- alpha-rubidium telluride: r²SCAN theoretical energy gap 2.25 eV [expt.: Rb2Te (phase not stated): band gap 3.3 eV]